Calculated properties

AgCu2BiF8 in I422, neutral F vacancy, 24-atom cell by r2SCAN+D3(BJ) => M<sub>tot</sub> per cell 3 μ_B, maximum atom-resolved spin moment 0.736 μ_B
Rh<sub>2</sub>SrO<sub>6</sub> in P-31m by PBEsol+DMFT => largest long-lived d-shell local moment in the paramagnetic state 0.460 μ_B, largest instantaneous d-electron local moment 1.539 μ_B, quasiparticle mass enhancement 1.328
CdBaAsF in P4/nmm, (100) surface, 6.6 Å thick layer by LDA => ionization energy 3.78 eV
Sn<sub>2</sub>ZnBa in Cmcm, (001) surface, 7.1 Å thick layer by GGA-PBEsol => workfunction 3.87 eV